Calculated properties

formula; symmetry; case; method; surface energy [J/m²]
FeZn₂ (001) surface; Cmcm, orthorhombic; 12.6 Å slab; PBEsol; 1.47